Relaxed structures from a DFT study of interstitial Al at the Si core of the basal 30° Shockley partial in SiC (P63mc)

They can include metastable forms and reference structures, such as a clean host or a free molecule. Learned potentials proposed many of the starting structures, and made any amorphous part.

The defect in the dipole's cell (AlC448Si448, charge -1, net moment 0.1 μB), relaxed in r2SCAN:
897
Lattice="19.1785 -20.1684 -0.681 18.2296 20.1684 0.7312 0 0 12.3107" pbc="T T T"
Si 11.864 0.265 0.036
C 19.046 -2.836 0.128
C 24.465 -2.814 0.137
Si 20.816 -2.204 0.088
C 15.384 -0.332 0.068
C 17.279 -17.958 0.206
Si 20.84 -17.333 0.204
C 20.891 -5.355 0.221
Si 19.098 -4.732 0.21
Si 15.476 -2.221 0.175
C 15.557 -15.436 0.293
C 20.892 -15.442 0.257
Si 19.118 -14.812 0.268
C 19.145 -12.915 0.297
C 24.505 -12.927 0.325
Si 15.589 -12.293 0.327
Si 20.929 -12.293 0.298
C 15.592 -10.407 0.323
C 20.933 -10.4 0.304
Si 17.368 -9.777 0.3
Si 22.714 -9.765 0.329
C 12.032 -7.896 0.349
C 17.357 -7.884 0.276
C 22.703 -7.861 0.319
Si 15.578 -7.265 0.29
Si 20.915 -7.247 0.276
C 15.554 -5.38 0.258
Si 13.775 -4.759 0.301
Si 24.488 -4.713 0.272
C 13.73 -2.865 0.264
Si 10.246 -2.319 0.33
Si 26.265 -2.193 0.332
C 13.809 -12.906 0.364
C 10.258 -10.394 0.42
C 26.29 -10.406 0.405
Si 12.038 -9.778 0.371
Si 10.253 -7.288 0.411
Si 26.287 -7.229 0.436
C 10.248 -5.417 0.415
C 26.286 -5.334 0.429
Si 28.075 -9.774 0.474
C 28.074 -7.867 0.512
Si 8.479 -4.786 0.492
C 8.485 -2.909 0.532
C 31.704 -5.365 0.643
Si 29.931 -4.722 0.614
Si 8.666 0.249 0.59
C 3.228 -2.847 0.675
Si 5.003 -2.221 0.654
C 30.05 -2.83 0.762
Si 31.824 -2.198 0.776
C 5.079 -0.328 0.751
Si 3.331 0.314 0.784
C 31.917 -0.301 0.881
Si 35.438 0.322 0.861
C 3.431 2.203 0.88
Si 7.051 2.788 0.94
Si 30.185 0.351 0.964
C 8.849 2.115 0.988
C 30.218 2.246 1.041
Si 33.749 2.844 0.976
C 7.093 4.686 1.004
Si 5.305 5.337 0.973
Si 28.491 2.965 1.133
Si 10.696 5.296 1.127
Si 32.024 5.371 1.072
C 10.692 7.21 1.137
Si 7.114 7.859 1.055
C 28.494 4.822 1.151
Si 26.715 5.418 1.218
C 26.711 7.295 1.217
Si 12.474 7.849 1.217
Si 28.492 7.9 1.163
C 12.471 9.747 1.234
Si 24.929 10.396 1.22
C 24.932 12.277 1.218
C 25.001 2.24 1.271
Si 12.519 2.785 1.346
Si 23.222 2.859 1.332
C 12.496 4.682 1.258
C 17.862 4.724 1.345
C 23.183 4.747 1.297
Si 16.074 5.347 1.321
Si 21.403 5.369 1.324
C 16.053 7.243 1.286
C 21.386 7.261 1.3
Si 17.829 7.873 1.302
Si 23.156 7.894 1.272
C 17.823 9.761 1.296
C 23.152 9.773 1.259
Si 14.255 10.384 1.274
Si 19.601 10.396 1.291
C 14.267 12.282 1.302
C 19.611 12.288 1.303
Si 12.488 12.912 1.277
Si 17.837 12.912 1.319
Si 23.163 12.907 1.268
C 23.179 14.788 1.302
Si 21.417 15.43 1.344
Si 25.081 0.337 1.374
C 14.335 2.188 1.408
C 19.696 2.215 1.394
Si 17.909 2.836 1.403
C 17.868 14.8 1.357
Si 16.099 15.435 1.368
C 16.16 17.329 1.441
Si 17.942 17.963 1.441
C 18.043 -0.323 1.542
C 23.34 -0.303 1.464
Si 19.788 0.32 1.49
C 18.018 19.858 1.512
Si 23.496 -2.191 1.627
Si 14.442 0.297 1.583
C 19.938 -17.959 1.731
C 16.376 -2.85 1.708
C 21.719 -2.826 1.651
Si 18.127 -2.213 1.65
C 12.656 -0.353 1.683
Si 18.174 -17.329 1.751
C 18.221 -15.44 1.802
Si 16.452 -14.809 1.831
Si 21.796 -14.818 1.805
C 21.822 -12.917 1.837
Si 18.255 -12.294 1.839
C 18.259 -10.405 1.839
Si 20.038 -9.772 1.838
C 14.691 -7.884 1.839
C 20.025 -7.876 1.815
Si 18.242 -7.258 1.805
C 18.214 -5.37 1.759
C 23.577 -5.34 1.809
Si 16.431 -4.743 1.776
Si 21.776 -4.724 1.754
Si 12.819 -2.235 1.796
C 16.475 -12.915 1.859
Si 12.928 -12.279 1.911
Si 23.609 -12.296 1.86
C 12.928 -10.4 1.902
C 23.61 -10.399 1.876
Si 14.703 -9.776 1.863
Si 25.394 -9.764 1.937
Si 12.911 -7.27 1.876
Si 23.595 -7.236 1.866
C 12.889 -5.383 1.857
Si 11.11 -4.76 1.936
C 11.061 -2.835 1.943
Si 9.367 -9.778 1.968
C 9.363 -7.902 1.955
C 25.385 -7.856 1.958
Si 7.591 -7.278 2.017
C 7.6 -5.404 2.042
Si 27.196 -4.667 1.976
C 27.219 -2.734 1.963
Si 28.97 -7.23 2.071
C 28.984 -5.326 2.108
Si 5.842 -4.751 2.106
Si 7.665 -2.259 2.115
Si 32.601 -4.727 2.208
C 5.879 -2.858 2.166
Si 2.359 -2.208 2.227
Si 29.072 -2.164 2.239
C 7.828 -0.368 2.193
C 32.674 -2.832 2.305
Si 34.462 -2.202 2.313
C 2.43 -0.315 2.302
Si 0.678 0.321 2.33
Si 6.027 0.289 2.279
Si 27.635 0.548 2.344
C 34.543 -0.307 2.394
Si 32.787 0.33 2.437
C 6.129 2.175 2.448
Si 4.347 2.82 2.436
C 29.277 -0.29 2.489
C 32.856 2.219 2.513
C 4.398 4.714 2.496
Si 9.779 2.728 2.618
Si 31.105 2.864 2.578
C 9.792 4.646 2.631
C 31.131 4.752 2.618
Si 8.001 5.31 2.568
C 8.011 7.222 2.6
C 27.615 2.369 2.691
Si 29.376 5.416 2.685
C 29.379 7.294 2.695
Si 9.795 7.849 2.668
C 9.791 9.753 2.702
Si 25.849 2.931 2.781
C 25.828 4.798 2.769
Si 13.393 5.327 2.8
Si 24.053 5.399 2.821
C 13.377 7.228 2.769
C 18.721 7.253 2.846
C 24.044 7.282 2.807
Si 15.155 7.863 2.815
Si 20.493 7.884 2.837
Si 25.82 7.901 2.763
C 15.149 9.755 2.818
C 20.489 9.768 2.827
C 25.817 9.775 2.75
Si 11.573 10.389 2.765
Si 16.93 10.391 2.835
Si 22.265 10.4 2.804
C 11.576 12.296 2.8
C 22.273 12.287 2.809
Si 20.502 12.913 2.842
C 26.028 -0.24 2.943
C 11.605 2.135 2.889
C 22.341 2.233 2.884
Si 15.232 2.823 2.936
Si 20.564 2.849 2.918
C 15.188 4.712 2.861
C 20.521 4.736 2.873
Si 18.74 5.36 2.876
C 16.941 12.286 2.853
Si 15.163 12.911 2.851
C 15.195 14.802 2.893
C 20.527 14.798 2.878
Si 18.761 15.434 2.904
C 20.671 -0.312 3.04
Si 22.415 0.339 2.978
C 17.03 2.205 2.952
C 18.812 17.327 2.967
Si 20.762 -2.202 3.15
C 15.392 -0.336 3.111
Si 17.135 0.309 3.06
C 19.01 -2.839 3.197
C 24.417 -2.789 3.213
Si 15.476 -2.225 3.237
C 17.279 -17.957 3.283
Si 20.842 -17.333 3.28
C 20.893 -15.442 3.335
Si 19.118 -14.812 3.345
C 15.555 -5.38 3.331
C 20.879 -5.362 3.295
Si 19.088 -4.734 3.284
C 13.731 -2.87 3.319
Si 26.205 -2.102 3.336
Si 11.786 0.254 3.285
C 15.558 -15.434 3.37
C 13.81 -12.904 3.441
C 19.144 -12.915 3.375
C 24.503 -12.923 3.403
Si 15.589 -12.292 3.403
Si 20.928 -12.294 3.376
C 15.592 -10.406 3.397
C 20.931 -10.401 3.382
Si 12.038 -9.778 3.447
Si 17.369 -9.776 3.376
Si 22.712 -9.768 3.406
C 12.032 -7.896 3.427
C 17.357 -7.883 3.351
C 22.698 -7.87 3.395
Si 15.579 -7.265 3.367
Si 20.911 -7.252 3.352
Si 13.776 -4.761 3.373
Si 24.469 -4.696 3.35
C 10.258 -10.392 3.499
C 26.29 -10.401 3.485
Si 10.253 -7.29 3.479
Si 26.283 -7.206 3.51
C 10.247 -5.419 3.485
C 26.277 -5.293 3.499
Si 28.072 -9.766 3.552
C 28.067 -7.853 3.59
Si 8.476 -4.793 3.581
C 8.473 -2.92 3.643
Si 10.225 -2.317 3.591
C 31.677 -5.35 3.718
Si 29.894 -4.697 3.688
C 3.23 -2.847 3.747
Si 5.005 -2.221 3.723
C 29.928 -2.801 3.795
Si 31.758 -2.189 3.837
C 5.088 -0.327 3.795
Si 3.336 0.314 3.841
Si 8.592 0.263 3.838
Si 35.44 0.323 3.938
C 31.87 -0.294 3.965
Si 30.112 0.352 4.031
C 3.434 2.202 3.955
Si 7.037 2.804 4.026
C 8.814 2.139 4.085
C 30.206 2.241 4.117
Si 33.75 2.846 4.053
C 7.085 4.696 4.083
Si 5.302 5.343 4.051
Si 32.025 5.374 4.149
Si 7.113 7.862 4.134
C 10.216 -0.508 4.153
Si 28.477 2.933 4.214
C 28.487 4.806 4.231
Si 10.698 5.298 4.202
C 10.693 7.212 4.214
Si 28.491 7.904 4.242
C 24.969 2.311 4.33
C 12.502 4.687 4.329
Si 26.715 5.418 4.296
C 26.711 7.296 4.296
Si 12.474 7.852 4.294
Si 23.153 7.897 4.349
C 12.468 9.753 4.312
C 23.152 9.775 4.336
Si 24.929 10.398 4.297
C 24.933 12.279 4.295
Si 23.163 12.907 4.343
Si 25.044 0.443 4.388
Si 12.533 2.795 4.418
Si 23.201 2.888 4.401
C 17.859 4.724 4.423
C 23.17 4.768 4.374
Si 16.072 5.347 4.399
Si 21.395 5.38 4.4
C 16.052 7.242 4.364
C 21.381 7.268 4.377
Si 17.828 7.874 4.38
C 17.822 9.762 4.373
Si 14.252 10.389 4.352
Si 19.6 10.397 4.369
C 14.258 12.289 4.379
C 19.611 12.289 4.381
Si 12.476 12.924 4.355
Si 17.836 12.913 4.396
C 17.866 14.8 4.434
C 23.18 14.789 4.375
Si 16.097 15.436 4.445
Si 21.418 15.43 4.419
C 23.311 -0.279 4.509
C 14.353 2.19 4.481
C 19.692 2.216 4.474
Si 17.905 2.835 4.483
C 16.159 17.329 4.516
Si 17.942 17.964 4.518
Si 23.377 -2.179 4.639
C 18.022 -0.322 4.623
Si 14.529 0.296 4.646
Si 19.773 0.321 4.569
C 18.018 19.858 4.591
C 21.635 -2.825 4.696
Si 18.111 -2.212 4.729
C 12.842 -0.369 4.739
C 19.941 -17.96 4.808
Si 18.175 -17.33 4.829
C 18.209 -5.368 4.838
Si 21.757 -4.722 4.822
C 16.359 -2.846 4.789
C 18.221 -15.44 4.88
Si 16.452 -14.809 4.909
Si 21.793 -14.813 4.884
C 16.474 -12.914 4.937
C 21.822 -12.913 4.915
Si 18.255 -12.294 4.917
Si 23.61 -12.293 4.939
C 18.258 -10.404 4.917
Si 14.708 -9.781 4.941
Si 20.037 -9.773 4.916
C 14.703 -7.896 4.917
C 20.022 -7.876 4.894
Si 18.24 -7.258 4.884
Si 23.589 -7.239 4.937
C 12.924 -5.422 4.935
C 23.56 -5.352 4.873
Si 16.424 -4.741 4.855
Si 12.866 -2.263 4.87
Si 12.928 -12.277 4.989
C 12.929 -10.399 4.98
C 23.612 -10.394 4.955
Si 9.368 -9.773 5.046
Si 25.396 -9.752 5.015
C 9.366 -7.894 5.034
C 25.387 -7.834 5.037
Si 12.928 -7.289 4.954
Si 11.151 -4.84 5.011
C 11.163 -3.011 5.013
C 27.14 -2.695 5.018
Si 7.59 -7.28 5.096
C 7.592 -5.408 5.122
Si 27.166 -4.628 5.07
Si 28.961 -7.214 5.151
C 28.963 -5.305 5.189
Si 5.832 -4.757 5.184
C 5.847 -2.872 5.246
Si 7.603 -2.251 5.197
Si 32.595 -4.725 5.278
Si 2.366 -2.208 5.304
Si 29 -2.141 5.331
C 7.616 -0.359 5.294
C 32.656 -2.831 5.354
Si 34.452 -2.202 5.375
C 2.448 -0.314 5.378
Si 0.686 0.32 5.407
Si 5.931 0.305 5.371
C 29.166 -0.259 5.541
C 34.541 -0.307 5.462
Si 32.787 0.331 5.497
C 6.105 2.189 5.528
Si 4.337 2.832 5.516
C 32.854 2.22 5.586
Si 31.103 2.865 5.645
C 4.392 4.722 5.574
Si 8.003 5.311 5.644
Si 9.798 2.741 5.685
C 9.798 4.654 5.707
C 31.13 4.753 5.691
C 8.011 7.224 5.678
Si 9.794 7.851 5.745
C 27.583 2.382 5.756
Si 29.376 5.419 5.753
C 13.376 7.227 5.847
C 29.38 7.295 5.77
Si 25.82 7.903 5.842
C 9.789 9.759 5.779
C 25.818 9.777 5.828
Si 11.57 10.395 5.843
C 10.243 -0.517 5.893
C 25.864 -0.144 5.909
C 11.637 2.153 5.948
Si 25.827 2.945 5.854
C 15.187 4.711 5.942
C 25.818 4.808 5.852
Si 13.391 5.324 5.88
Si 24.046 5.406 5.899
C 18.721 7.254 5.923
C 24.041 7.287 5.885
Si 15.154 7.863 5.892
Si 20.492 7.886 5.916
C 15.148 9.756 5.894
C 20.489 9.77 5.905
Si 16.929 10.392 5.912
Si 22.266 10.401 5.882
C 11.569 12.305 5.879
C 16.939 12.287 5.93
C 22.274 12.289 5.887
Si 15.16 12.913 5.927
Si 20.502 12.914 5.92
Si 22.417 0.347 6.044
C 17.029 2.205 6.037
C 22.344 2.241 5.965
Si 15.23 2.821 6.017
Si 20.564 2.851 5.998
C 20.521 4.739 5.951
Si 18.74 5.361 5.954
C 15.191 14.804 5.966
C 20.528 14.799 5.955
Si 18.762 15.435 5.98
C 18.815 17.328 6.043
C 20.674 -0.31 6.119
Si 27.574 0.559 6.094
C 24.195 -2.822 6.166
Si 20.748 -2.201 6.227
Si 25.863 -1.978 6.162
C 15.386 -0.332 6.225
Si 11.865 0.264 6.192
Si 17.133 0.31 6.162
C 19.002 -2.838 6.279
Si 15.478 -2.221 6.332
C 17.277 -17.957 6.359
Si 20.84 -17.332 6.36
C 15.556 -15.436 6.447
C 20.892 -15.441 6.413
Si 19.118 -14.812 6.423
C 17.358 -7.882 6.432
Si 15.579 -7.264 6.446
Si 20.91 -7.251 6.43
C 15.555 -5.378 6.415
C 20.877 -5.359 6.374
Si 19.085 -4.733 6.364
Si 24.434 -4.695 6.408
C 13.732 -2.865 6.42
C 13.808 -12.906 6.519
C 19.144 -12.915 6.453
C 24.506 -12.924 6.48
Si 15.588 -12.292 6.483
Si 20.928 -12.293 6.454
C 15.592 -10.406 6.478
C 20.931 -10.4 6.46
Si 12.038 -9.778 6.526
Si 17.369 -9.776 6.456
Si 22.712 -9.766 6.484
C 12.032 -7.896 6.505
C 22.697 -7.867 6.473
Si 13.776 -4.758 6.457
Si 10.247 -2.319 6.486
C 10.258 -10.394 6.576
C 26.29 -10.399 6.56
Si 28.07 -9.76 6.63
Si 10.253 -7.288 6.567
Si 26.282 -7.177 6.598
C 10.248 -5.417 6.571
C 26.273 -5.235 6.608
Si 8.479 -4.786 6.648
C 28.064 -7.843 6.671
C 8.486 -2.909 6.688
Si 8.667 0.249 6.745
C 31.687 -5.353 6.793
Si 29.906 -4.7 6.76
C 3.228 -2.847 6.831
C 29.966 -2.805 6.843
Si 5.003 -2.221 6.809
Si 31.779 -2.195 6.896
C 5.079 -0.328 6.907
Si 3.331 0.315 6.939
C 31.895 -0.299 7.02
Si 35.434 0.322 7.012
C 3.431 2.203 7.035
Si 30.159 0.35 7.078
C 8.849 2.115 7.144
Si 7.051 2.788 7.096
Si 33.747 2.844 7.128
Si 5.305 5.338 7.128
C 30.205 2.246 7.182
C 7.093 4.686 7.159
Si 32.022 5.37 7.226
Si 7.114 7.863 7.211
Si 28.483 2.974 7.276
C 28.49 4.827 7.306
Si 10.697 5.297 7.282
C 10.692 7.212 7.292
Si 28.491 7.901 7.32
C 24.974 2.294 7.428
C 12.496 4.683 7.413
Si 26.711 5.42 7.376
C 16.054 7.243 7.44
C 26.709 7.296 7.375
Si 12.474 7.852 7.37
Si 23.154 7.896 7.429
C 12.469 9.751 7.386
C 23.152 9.774 7.415
Si 14.253 10.388 7.429
Si 19.6 10.397 7.447
Si 24.929 10.397 7.376
C 24.932 12.277 7.374
Si 12.48 12.922 7.433
Si 23.163 12.907 7.423
Si 25.014 0.422 7.478
Si 12.52 2.785 7.502
Si 23.202 2.884 7.489
C 17.862 4.725 7.501
C 23.173 4.763 7.454
Si 16.074 5.348 7.477
Si 21.397 5.377 7.479
C 21.382 7.266 7.455
Si 17.828 7.874 7.457
C 17.822 9.762 7.451
C 14.262 12.287 7.455
C 19.61 12.289 7.458
Si 17.836 12.913 7.473
C 17.865 14.801 7.509
C 23.179 14.788 7.457
Si 16.095 15.436 7.518
Si 21.417 15.43 7.499
C 23.303 -0.291 7.607
C 14.337 2.188 7.564
C 19.698 2.216 7.555
Si 17.91 2.836 7.562
C 16.152 17.33 7.584
Si 17.938 17.964 7.591
Si 23.341 -2.192 7.71
C 18.045 -0.323 7.705
Si 14.444 0.297 7.741
Si 19.789 0.321 7.654
C 18.015 19.858 7.664
C 21.621 -2.832 7.791
Si 18.128 -2.212 7.818
C 12.658 -0.353 7.839
C 19.937 -17.959 7.885
Si 18.173 -17.33 7.906
C 18.215 -5.367 7.921
Si 16.431 -4.742 7.935
Si 21.753 -4.728 7.908
C 16.377 -2.849 7.872
C 18.22 -15.44 7.957
Si 16.451 -14.81 7.986
Si 21.796 -14.817 7.961
C 16.474 -12.915 8.014
C 21.823 -12.916 7.992
Si 18.255 -12.294 7.995
Si 23.61 -12.293 8.016
C 18.259 -10.404 7.995
C 23.611 -10.394 8.032
Si 14.703 -9.776 8.019
Si 20.038 -9.771 7.994
C 14.692 -7.884 7.995
C 20.025 -7.874 7.974
Si 12.911 -7.27 8.031
Si 18.242 -7.256 7.964
Si 23.588 -7.235 8.016
C 12.89 -5.383 8.013
C 23.558 -5.342 7.956
Si 12.821 -2.235 7.953
Si 12.927 -12.28 8.067
C 12.928 -10.401 8.058
Si 9.366 -9.778 8.124
Si 25.395 -9.754 8.089
C 9.363 -7.902 8.111
C 25.384 -7.84 8.11
Si 11.111 -4.76 8.092
C 11.063 -2.835 8.1
Si 7.591 -7.279 8.173
Si 28.983 -7.233 8.231
C 7.6 -5.404 8.197
Si 27.261 -4.645 8.23
C 29.021 -5.344 8.273
Si 5.841 -4.751 8.261
C 5.879 -2.859 8.321
Si 7.665 -2.259 8.271
C 7.828 -0.368 8.348
Si 32.603 -4.728 8.356
C 32.667 -2.83 8.431
Si 2.357 -2.208 8.381
Si 29.174 -2.185 8.447
Si 25.847 -2.057 8.387
Si 6.027 0.289 8.434
Si 27.66 0.56 8.425
C 27.472 -2.832 8.524
Si 34.457 -2.203 8.452
C 2.428 -0.315 8.456
C 34.538 -0.308 8.541
Si 0.676 0.32 8.484
C 29.295 -0.284 8.637
Si 32.781 0.328 8.583
C 6.129 2.175 8.603
Si 4.347 2.821 8.591
C 32.852 2.217 8.663
Si 31.099 2.858 8.727
C 4.398 4.714 8.651
Si 8.001 5.311 8.722
C 27.615 2.359 8.839
Si 9.779 2.728 8.773
C 9.792 4.646 8.785
C 31.128 4.747 8.77
Si 29.374 5.412 8.841
C 8.011 7.223 8.754
Si 9.794 7.851 8.821
Si 25.849 2.92 8.947
C 25.827 4.79 8.932
C 13.377 7.228 8.922
C 29.379 7.291 8.851
Si 25.82 7.9 8.921
C 9.791 9.757 8.854
C 25.817 9.774 8.907
Si 11.577 10.387 8.92
C 26.026 -0.239 9.031
C 11.605 2.135 9.044
C 22.35 2.23 9.049
C 15.189 4.711 9.016
C 20.524 4.735 9.03
Si 13.393 5.327 8.954
Si 18.742 5.359 9.033
Si 24.054 5.396 8.979
C 18.722 7.252 9.001
C 24.044 7.279 8.964
Si 15.156 7.863 8.969
Si 20.494 7.883 8.994
C 15.15 9.754 8.97
C 20.489 9.768 8.983
Si 16.931 10.391 8.989
Si 22.265 10.4 8.96
C 11.585 12.289 8.958
C 16.942 12.286 9.007
C 22.273 12.287 8.965
Si 15.164 12.911 9.004
Si 20.501 12.913 8.997
C 15.197 14.802 9.043
C 20.525 14.798 9.032
Si 22.43 0.336 9.149
C 17.032 2.205 9.11
Si 15.233 2.823 9.092
Si 20.569 2.847 9.08
Si 18.759 15.434 9.057
C 18.808 17.327 9.118
C 24.359 -2.806 9.24
C 20.686 -0.312 9.211
Si 17.139 0.309 9.221
Si 20.785 -2.201 9.338
C 15.395 -0.336 9.27
C 17.277 -17.958 9.437
Si 20.841 -17.333 9.435
Si 19.092 -4.732 9.449
C 19.027 -2.836 9.376
Si 15.48 -2.224 9.399
Si 11.786 0.254 9.44
C 15.557 -15.436 9.524
C 20.892 -15.442 9.49
Si 19.118 -14.813 9.5
C 19.145 -12.915 9.53
Si 20.929 -12.292 9.531
C 20.932 -10.399 9.538
Si 17.369 -9.776 9.533
C 17.358 -7.882 9.508
Si 15.579 -7.265 9.523
Si 20.912 -7.248 9.513
C 15.556 -5.379 9.49
C 20.883 -5.356 9.462
Si 13.777 -4.761 9.53
Si 24.483 -4.703 9.48
C 13.734 -2.87 9.478
C 13.81 -12.907 9.596
C 24.503 -12.923 9.558
Si 15.589 -12.293 9.559
C 15.592 -10.407 9.553
C 26.29 -10.403 9.636
Si 12.038 -9.779 9.602
Si 22.714 -9.765 9.563
C 12.032 -7.896 9.582
C 22.7 -7.862 9.554
Si 10.253 -7.29 9.634
C 10.246 -5.419 9.641
C 10.257 -10.394 9.654
Si 28.074 -9.77 9.707
C 28.073 -7.862 9.746
Si 26.285 -7.214 9.673
C 26.284 -5.313 9.68
Si 8.476 -4.792 9.736
Si 10.225 -2.317 9.746
C 8.473 -2.92 9.799
C 31.712 -5.368 9.876
Si 29.942 -4.715 9.851
C 3.227 -2.847 9.901
Si 5.004 -2.221 9.878
C 5.087 -0.327 9.949
C 30.069 -2.824 9.98
Si 31.827 -2.196 10.005
Si 3.334 0.314 9.996
Si 8.591 0.264 9.994
Al 27.275 -1.573 10.13
C 31.894 -0.297 10.121
Si 35.437 0.322 10.09
C 3.433 2.202 10.11
Si 30.136 0.347 10.195
C 8.814 2.139 10.24
Si 7.037 2.804 10.181
Si 33.747 2.843 10.206
C 7.085 4.696 10.238
Si 5.302 5.342 10.206
C 10.215 -0.508 10.308
C 30.214 2.236 10.273
Si 32.024 5.37 10.303
Si 7.113 7.861 10.287
Si 28.483 2.915 10.37
C 28.488 4.792 10.387
Si 10.698 5.297 10.356
C 10.693 7.211 10.367
Si 12.476 7.848 10.448
Si 28.491 7.901 10.398
C 25.005 2.243 10.506
C 12.502 4.687 10.484
C 23.184 4.747 10.531
Si 26.717 5.409 10.455
C 16.053 7.241 10.518
C 21.386 7.261 10.533
C 26.712 7.289 10.453
Si 17.829 7.873 10.535
Si 23.156 7.893 10.506
C 12.473 9.745 10.465
C 17.822 9.761 10.528
C 23.152 9.772 10.493
Si 14.257 10.383 10.507
Si 19.601 10.396 10.525
Si 24.929 10.397 10.453
C 14.27 12.28 10.534
C 19.611 12.288 10.536
C 24.932 12.278 10.45
Si 12.492 12.911 10.511
Si 23.163 12.907 10.499
C 23.179 14.789 10.53
Si 25.101 0.352 10.6
C 14.352 2.19 10.636
C 19.697 2.214 10.633
Si 12.533 2.795 10.573
Si 17.908 2.834 10.64
Si 23.225 2.859 10.566
C 17.862 4.723 10.579
Si 16.073 5.346 10.555
Si 21.405 5.369 10.557
Si 17.837 12.912 10.551
C 17.867 14.8 10.588
Si 16.098 15.434 10.598
Si 21.416 15.43 10.574
C 23.364 -0.3 10.682
Si 19.785 0.319 10.735
C 16.155 17.329 10.664
Si 17.939 17.963 10.67
C 18.016 19.857 10.744
Si 23.541 -2.184 10.834
C 18.03 -0.321 10.785
Si 14.528 0.297 10.802
C 21.748 -2.819 10.879
Si 18.127 -2.211 10.898
C 12.841 -0.369 10.894
C 19.94 -17.961 10.963
Si 18.174 -17.331 10.984
C 18.221 -15.441 11.035
Si 21.792 -14.814 11.039
Si 18.241 -7.257 11.041
C 18.212 -5.368 10.999
C 23.584 -5.328 11.034
Si 16.427 -4.741 11.014
Si 21.784 -4.718 10.986
C 16.37 -2.845 10.951
Si 12.865 -2.263 11.026
Si 16.451 -14.81 11.064
C 16.474 -12.914 11.092
C 21.821 -12.915 11.07
Si 12.928 -12.28 11.144
Si 18.255 -12.294 11.072
Si 23.608 -12.296 11.094
C 12.928 -10.401 11.135
C 18.259 -10.404 11.072
C 23.61 -10.398 11.111
Si 14.707 -9.782 11.096
Si 20.038 -9.772 11.072
C 14.702 -7.898 11.072
C 20.024 -7.874 11.052
Si 12.928 -7.29 11.109
Si 23.599 -7.232 11.095
C 12.923 -5.422 11.09
Si 9.367 -9.774 11.201
Si 25.394 -9.765 11.168
C 9.366 -7.894 11.189
C 25.386 -7.859 11.189
Si 11.15 -4.84 11.166
Si 27.24 -4.695 11.245
C 11.162 -3.011 11.168
Si 7.59 -7.28 11.251
Si 28.988 -7.246 11.305
C 7.592 -5.408 11.277
C 29.021 -5.36 11.344
Si 5.831 -4.757 11.339
Si 32.614 -4.732 11.438
C 5.846 -2.872 11.4
Si 7.602 -2.251 11.352
C 7.616 -0.359 11.449
C 27.435 -2.884 11.479
C 32.695 -2.836 11.532
Si 2.364 -2.208 11.459
Si 34.472 -2.204 11.541
C 2.447 -0.315 11.533
Si 5.93 0.305 11.526
Si 29.191 -2.21 11.566
C 34.55 -0.309 11.621
Si 0.685 0.319 11.562
C 29.233 -0.284 11.734
Si 32.798 0.331 11.658
C 6.105 2.189 11.683
C 32.858 2.219 11.744
Si 4.336 2.832 11.671
C 4.392 4.721 11.729
Si 9.797 2.741 11.84
Si 31.107 2.862 11.806
C 31.132 4.75 11.848
Si 8.003 5.31 11.799
C 8.011 7.222 11.832
C 27.606 2.351 11.919
C 9.798 4.653 11.862
Si 29.377 5.412 11.908
C 29.38 7.291 11.925
Si 9.795 7.847 11.9
C 9.793 9.751 11.933
C 10.242 -0.517 12.047
Si 25.85 2.913 12.022
C 25.826 4.785 12.009
Si 13.391 5.324 12.035
C 13.376 7.225 12.003
C 24.045 7.278 12.041
Si 15.155 7.861 12.048
Si 25.821 7.901 11.997
C 15.15 9.752 12.05
C 25.818 9.775 11.983
Si 11.579 10.382 11.998
Si 22.266 10.4 12.037
C 11.589 12.282 12.034
C 22.274 12.288 12.042
C 25.997 -0.333 12.128
C 11.636 2.153 12.103
C 22.357 2.222 12.122
C 15.187 4.711 12.097
C 20.527 4.732 12.107
Si 18.744 5.358 12.11
Si 24.056 5.393 12.056
C 18.723 7.251 12.079
Si 20.496 7.881 12.071
C 20.49 9.766 12.06
Si 16.931 10.389 12.067
C 16.944 12.284 12.086
Si 15.167 12.908 12.083
Si 20.502 12.913 12.075
C 15.204 14.798 12.125
C 20.527 14.799 12.111
Si 18.761 15.434 12.136
Si 22.452 0.327 12.217
C 17.027 2.205 12.191
Si 15.229 2.822 12.172
Si 20.574 2.844 12.154
C 18.811 17.328 12.198
C 20.7 -0.314 12.278
Si 17.131 0.311 12.315
Si 27.634 0.533 12.299
